optB88-vdW on rev-vdW-DF2 geometries run on clean rhodium (111) surface, ordered monolayer of the thiol C12H23F3S (R-SH → RS* + ½ H2, R = 12,12,12-trifluorododecyl), 1-molecule cell, 3.22 molecules/nm² (remark: not checked against measurements) finished: monolayer formation energy per molecule from the uncoated substrate and the vapor (negative values favorable) = -3.36 eV